Computed values

Formula & System & Theory & Remark & Most stable defect charge state with the Fermi energy at the amorphous ZrO2 valence-band edge [e] & Equilibrium defect charge in the n-type limit, EF = EC of amorphous ZrO2 [e] \\
\hline
V_O defect in the interface region of a-ZrO2 on a-SiO2 & interface 2, depth 1.3 Å into a-ZrO2, 3 zirconium neighbors & r²SCAN & one site in one model; shallow levels aren't counted; the defect moves or rebonds away from this site; a nearby site is lower; a lower state of another sort isn't counted; a lower structure may be missing & 2 & 0.00 \\
Al_Zr defect near the interface between amorphous ZrO2 and the amorphous Al2O3 beneath it & interface 1, depth 4.7 Å into a-ZrO2, 6 oxygen neighbors & HSE06 & one site in one model; shallow levels aren't counted & 1 & -1 \\